Q: What does PET-OMAD-S+D3(BJ) (machine-learned potential) give for In6PAs4Sb (Pm) (+1% biaxial strain in the (001) plane)?
A: The energy relative to the unstrained cell is 1.933 meV/atom and the mean in-plane stress, positive in tension is 1.086 GPa.

Q: What does PET-MAD-S 1.6 (machine-learned potential) give for Cd4SSeTe2 (#6) (-0.5% uniaxial strain along [010])?
A: The volume is 31.0 Å³/atom.